Simulation summary

BaZrN₂(001) [P4/nmm]/PbTiO₃(210) [P4mm] interface by r2SCAN+rVV10 with HSE06 band edges → VBM of the film relative to the substrate 1.24 eV, CBM of the film relative to the substrate 0.361 eV
P42/mnm MnO2(110) on Pm-3m CsCl(110) by r2SCAN+rVV10 with HSE06 band edges → VBM of the film relative to the substrate -0.800 eV, CBM of the film relative to the substrate -5.61 eV
P63/mmc Co(0001) on P63/mmc MoTe2(0001) by r2SCAN+rVV10 with HSE06 band edges (remark: this method failed a lab check: a barrier's change between two metals on one substrate) → n-type Schottky barrier height 0.418 eV, p-type Schottky barrier height 0.791 eV
Cd₀.₀₆₂₅Zn₀.₉₃₇₅Se/Cd₀.₅Zn₀.₅S heterojunction grown on GaAs(001) by HSE06 + spin-orbit coupling → CBM of the second layer relative to the first layer -0.328 eV, VBM of the first layer relative to the second layer 0.662 eV, theoretical bandgap of the first layer 2.23 eV, theoretical bandgap of the second layer 2.57 eV
CaS(100) [Fm-3m]/ZnSe(100) [F-43m] interface by r2SCAN+rVV10 with HSE06 band edges → VBM of the film relative to the substrate -0.793 eV, CBM of the film relative to the substrate 0.261 eV
AlAs/AlSb0.3125As0.6875 heterojunction grown on AlSb0.3125As0.6875(001) by HSE06 + spin-orbit coupling → CBM of the second layer relative to the first layer 0.192 eV, VBM of the first layer relative to the second layer -0.334 eV, theoretical bandgap of the first layer 1.74 eV, theoretical bandgap of the second layer 1.60 eV
Mg3Cu on amorphous ZrO2 by r2SCAN (remark: a learned potential made the glass; this method failed a lab check: effective work function on HfO₂) → EWF 3.52 eV
SnO₂(110) [P4₂/mnm]/CaSO₄(100) [Cmcm] interface by r2SCAN+rVV10 with HSE06 band edges → VBM of the film relative to the substrate 0.323 eV, CBM of the film relative to the substrate -5.04 eV
F-43m GaP(110) on Fd-3m MgSc2S4(110) by r2SCAN+rVV10 with HSE06 band edges → VBM of the film relative to the substrate 1.60 eV, CBM of the film relative to the substrate 1.21 eV
calcium trifluoromethanesulfonate (R-3) by r2SCAN+rVV10 → crystal density 2.28 g cm⁻³, E_compound − E_competing phases 152 meV/atom, atomisation energy per atom 4.59 eV atom⁻¹
BaAg₂(011) [Imma]/AgAlSe₂(101) [I-42d] stack by r2SCAN+rVV10 with HSE06 band edges (remark: this method failed a lab check: a barrier's change between two metals on one substrate) → n-type Schottky barrier height 0.440 eV, p-type Schottky barrier height 1.87 eV
Pb(001) on SnO2-terminated cubic perovskite-structured BaSnO₃(001) by r2SCAN+rVV10 with HSE06 band edges → n-type Schottky barrier height -0.203 eV
ScGe₂(010) [Cmcm] on AlSb(100) [F-43m] by r2SCAN+rVV10 (remark: this method failed a lab check: work of separation) → interface separation energy 1.54 J m⁻²
ZrSe2 on MoS2 by r2SCAN+rVV10 with HSE06 band edges (remark: this method failed a lab check: barrier for holes) → VBM of the bottom layer relative to the top layer -0.265 eV
PdCoO₂(01-12) [R-3m] on LiO(0001) [P6₃/mmc] by r2SCAN+rVV10 → shortest interfacial contact distance 1.87 Å, dipole potential step across the interface 2.06 eV
PbTe(110) [Fm-3m]/KMgH₃(110) [Pm-3m] interface by r2SCAN+rVV10 with HSE06 band edges → VBM of the film relative to the substrate 1.82 eV, CBM of the film relative to the substrate -1.42 eV
Ta contact to ZnS(001) by r2SCAN with HSE06 band edges (remark: this method failed a lab check: a barrier's change between two contacts on one III–V crystal; this method failed a lab check: a barrier's change between two nitrides or other such compounds on Si or Ge) → n-type Schottky barrier height 1.10 eV, p-type Schottky barrier height 2.26 eV [expt.: Ta on ZnS: Schottky barrier for electrons 1.1 eV (300 K, n-type, highest reported value)]
CsF(110) [Fm-3m]/CuGaS₂(110) [I-42d] interface by r2SCAN+rVV10 with HSE06 band edges → VBM of the film relative to the substrate -2.74 eV, CBM of the film relative to the substrate 2.43 eV
BaZnAsF (P4/nmm) by evGW0 → theoretical bandgap energy 1.42 eV
Ti₃Al(0001) [P6₃/mmc]/GeTe(100) [Fm-3m] stack by r2SCAN+rVV10 with HSE06 band edges (remark: this method failed a lab check: a barrier's change between two metals on one substrate) → n-type Schottky barrier height 0.507 eV, p-type Schottky barrier height -0.226 eV
K₃P(0001) [P6₃/mmc] on ZnS(110) [F-43m] by r2SCAN+rVV10 → interface separation energy 0.274 J m⁻², shortest interfacial contact distance 3.06 Å, dipole potential step across the interface -1.36 eV
NiS(02-21) [R3m]/AlP(110) [F-43m] stack by r2SCAN+rVV10 with HSE06 band edges (remark: this method failed a lab check: a barrier's change between two metals on one substrate) → n-type Schottky barrier height 0.802 eV, p-type Schottky barrier height 1.46 eV
P63/mmc Mg(0001) on R-3m NaErS2(10-14) by r2SCAN+rVV10 (remark: this method failed a lab check: work of separation) → interface separation energy 0.459 J m⁻²
Cu(111) [Fm-3m] on BaZrO₃(100) [Pm-3m] by r2SCAN+rVV10 (remark: this method failed a lab check: work of separation) → interface separation energy 1.05 J m⁻²
Fe(100) [Im-3m]/MgAl₂O₄(100) [Fd-3m] stack, fit 2 by r2SCAN+rVV10 with HSE06 band edges (remark: this method failed a lab check: a barrier's change between two metals on one substrate) → n-type Schottky barrier height 3.05 eV, p-type Schottky barrier height 4.22 eV
Zn2Sn2AsP3 (C2) by evGW0 from r2SCAN → evGW0 direct band gap 1.47 eV
TiAl(101) [P4/mmm]/La₂Si₂O₇(100) [P2₁/c] stack by r2SCAN+rVV10 with HSE06 band edges (remark: this method failed a lab check: a barrier's change between two metals on one substrate) → n-type Schottky barrier height 2.84 eV, p-type Schottky barrier height 4.10 eV
two-layer TaPd₂Te₂ slab by r2SCAN+rVV10 (remark: this method failed a lab check: work of separation) → separation work 0.369 J m⁻²
Fm-3m Ni(111) on C2/c SnNb2O6(001) by r2SCAN+rVV10 with HSE06 band edges (remark: this method failed a lab check: a barrier's change between two metals on one substrate) → n-type Schottky barrier height 0.610 eV, p-type Schottky barrier height 1.87 eV
1L-MoSeTe/1L-W₀.₅Mo₀.₅Te₂ by r2SCAN+rVV10 → interface binding energy 17.2 meV Å⁻², interlayer distance 3.92 Å, interlayer dipole step -0.0302 eV
Ta₂Ga (I4/mcm) by r2SCAN → magnetization M 0.00 Bohr magnetons per atom
NbN(100) [Fm-3m] on HfSe₂(0001) [P-3m1] by r2SCAN+rVV10 (remark: this method failed a lab check: work of separation) → interface separation energy 1.17 J m⁻²